DFT results

Formula & Symmetry & Case & Theory & Remark & Result \\
\hline
tetragonal intermetallic Co2GaSn & P4/mmm & at p = 6 GPa & DFT-PBE & - & net magnetization 0.33 μB per atom \\
rhombohedral LaBiAl2O6 (lanthanum bismuth aluminum oxide) & R32 & [1-100], [0001] shear strain component = +2.25% & DFT-PBEsol & doubtful: the cells may differ in a second way, such as a distortion that only some of them made, so their differences needn't come from the stated change & reciprocal of the direction-averaged inverse hole effective mass 1.462 m_0; total energy per atom referenced to zero strain 0.573 meV per atom; shearing stress (τ) 1.828 GPa \\
rhombohedral ordered Sn0.75Si0.25O2 & R-3 & - & DFT-PBEsol & doubtful: the k-points may have missed a band edge, or a crossing of bands & reciprocal of the direction-averaged inverse hole effective mass 3.210 m_0 \\
TaVS5 & Pm & at 7.5 GPa & CHGNet 0.3.0 (machine-learned potential) & doubtful: it relaxed to a cell whose proportions differ from the given one's by over 8% & volume 19.3 Å³/atom \\
monoclinic ordered HfSn0.5Ge0.5O4 & P2 & - & PET-OMat-S (machine-learned potential) & - & Hill shear modulus 51.94 GPa; aggregate Young's modulus Y (VRH) 141.0 GPa; VRH Poisson's ratio 0.357; longitudinal wave velocity of the polycrystalline aggregate 5.775 km/s; aggregate shear-wave velocity V_S 2.720 km/s; Debye temperature from elastic wave velocities 384.4 K \\
SnO2 (tin oxide) & - & 2D sheet & DFT-PBEsol & - & ionisation energy 8.40 eV \\
monoclinic Bi3MnWO9 (bismuth manganese tungsten oxide) & P21 & - & DFT-r2SCAN & - & net magnetization 0.29 μB per atom \\
orthorhombic Si2GeO6 & C222 & - & GLLB-SC & doubtful & reciprocal of the direction-averaged inverse hole effective mass 3.847 m_0 \\